* reaction Ti(CH3)2Cp2* + H* → Ti(CH3)2(Cp)* + CpH* on Si-terminated C54-TiSi2(111) precovered with 13.2 H per nm², 1.82 nm² cell: RPBE//rev-vdW-DF2 (remark: the layer has a lower arrangement that the search missed; the surface itself rearranges; the layer rearranges into a lower form than its reference; the search may have missed a lower arrangement of the layer; may include a further rebuilding of the surface; only an estimate, as no saddle converged; the clean surface's cell may differ in width; the clean surface's value is doubtful) energy of the transition state less that on the clean surface, both relative to the gas -0.57 eV
* gaseous Ga(NEt2), name: (diethylamido)gallium: binary-encounter-Bethe (BEB) theory on Hartree-Fock orbitals with an ωB97M-V threshold (remark: this method missed its lab check) peak total electron-impact ionization cross section 16.5 Å²
* Ga-Zn-O in the amorphous phase (Ga:Zn at. ratio 1:2), Zn atom (bonded to 4 O; 3.93 Å from the defect) at an O vacancy with one H 2.4 Å away (charge -1; as H on metal; the missing O was bonded to 1 Ga and 3 Zn; the metals nearest to the vacant site are Zn at 1.6 Å, Ga at 1.8 Å, Zn at 2.0 Å, Zn at 2.5 Å and Zn at 3.5 Å): LAK on r2SCAN geometries (remark: such values missed their lab check; a learned potential made the glass; metals trap two of the electrons, and in HSE06 such forms are almost never as stable as charge +1) quadrupole coupling C_Q of ⁶⁷Zn 24.2 MHz
* amorphous oxide with a metal composition of In:Ga:Zn = 3:2:1, In atom (neighbours O at 2.07, 2.12, 2.23, 2.39 and 2.39 Å; H at 1.77 Å; nearest metal In at 3.12 Å; 1.77 Å from the defect) at an O vacancy holding two H (charge 0; as two H on metals; the missing O was bonded to 3 In and 1 Ga; nearest metals In at 2.1 Å, Ga at 2.2 Å, In at 2.4 Å, In at 2.4 Å and Ga at 3.7 Å): r2SCAN ΔSCF (remark: not checked against measurements; a learned potential made the glass) core-level In 3d binding-energy shift (relative to its element's mean in the defect-free film) -0.19 eV